Simulation summary

CuScW2O8 (space group P2) was studied in PBE+U (remark: doubtful), where its direction-averaged hole mass mh (harmonic mean) equals 2.727 mₑ.
In the lab, NiFe2O4 (inverse spinel, Fd-3m) at ambient pressure shows an ordered moment of 4.73 μB (for Fe, octahedral B site, neutron diffraction). Within GGA-PBEsol, NiFe2O4 (nickel ferrite) (space group Fd-3m) (at 5 GPa) is found to have a density of states N(E) averaged over approximately EF ± 0.4 eV of 0.812 states/eV per atom, a spin polarisation in the vicinity of the Fermi level of -83.26 % and a maximum spin magnetic moment on a single atom of 1.279 μB.